Crystal, Space group, System, Functional, Remark, Result, experiment
PtSeTe, P-3m1, "neutral selenium-on-tellurium antisite defect (Se_Te), supercell of 24 atoms", DFT-PBE, -, electronic DOS in a window of about ±0.4 eV centered on the Fermi energy 0.366 states/eV per atom, -
Mn2Au5, C2/m, "(100) facet, t_film = 13.5 Å", DFT (LDA), -, WF 4.88 eV, -
W2MoSi6, C222, -, SCAN, doubtful: it includes the strain energy of another functional's geometry, enthalpy of formation -0.26 eV atom⁻¹, -
Cd5S3Te2, I-4m2, "(100) facet, t_film = 6.6 Å", DFT-PBE, -, conduction band minimum below the vacuum level 4.12 eV, -
zinc-blende SiGe, F-43m, "(110) surface, 3.9 Å film, hydrogen-capped", HSE06@PBE, -, conduction band minimum below the vacuum level 2.53 eV, -
PbCl2 (lead dichloride), -, sheet, DFT-PBE, -, valence band maximum below the vacuum level 7.34 eV, -
perovskite potassium magnesium trifluoride, -, "antimony substituting for magnesium (Sb_Mg), 1 out of 7", DFT-r2SCAN, -, total magnetic moment per cell 1 μ_B; largest local magnetic moment (spin contribution) 0.339 μ_B, -
CsKSnCl6, F-43m, -, DFT-PBE, -, a-axis length 10.49 Å; mass density 2.896 g cm⁻³; mean nearest-neighbor separation 2.751 Å; minimum interatomic distance 2.476 Å, -
TiN (titanium mononitride), P63/mmc, "neutral nitrogen vacancy defect (v_N), supercell of 36 atoms", DFT-PBEsol, -, mean outward NN displacement Δr around the defect 0.056 Å; maximum host-atom displacement 0.117 Å, -
LiBiCl4, C2/m, "sheet, 1 layer thick", DFT (LDA), -, conduction band minimum below the vacuum level 4.83 eV, -
CrSb2, Pnnm, "(010) surface, 6.8 Å film", DFT-PBEsol, -, magnetic moment 1.18 μB per atom, -
In4Al3GaSe4Te4, -, sheet, PW91, doubtful: it includes the strain energy of another functional's geometry, ΔE_mix vs. isostructural 2D InGaSeTe and 2D InAlSeTe -3.570 meV per atom, -
wurtzite GaP, P63mc, "(10-10) surface, 6.7 Å film", DFT (LDA), -, conduction band minimum below the vacuum level 3.98 eV, GaP (F-43m): electron affinity = 4 eV (300 K)
Hf2CSn MAX phase, -, "indium substituting for tin (In_Sn), 1 out of 8", DFT-r2SCAN, -, electronic DOS in a window of about ±0.4 eV centered on the Fermi energy 0.318 states/eV per atom, -
CdMgZn2S2Se2, P2, -, PET-OMat-S (machine-learned potential), -, Hill-averaged shear modulus G_H 22.49 GPa; E_VRH 59.32 GPa; frequency of the highest optical mode at Γ in the computed cell 320.0 1/cm; ΔE_mix vs. Cmm2 CdZn3S2Se2 and Cmm2 CdMg3S2Se2 4.620 meV per atom; ν (Hill average) 0.319; polycrystalline longitudinal elastic wave velocity v_l 4.475 km/s, -
Mo3CrN4, P-6m2, "neutral chromium vacancy defect (v_Cr), supercell of 32 atoms", DFT-r2SCAN, -, electronic DOS in a window of about ±0.4 eV centered on the Fermi energy 0.411 states/eV per atom, -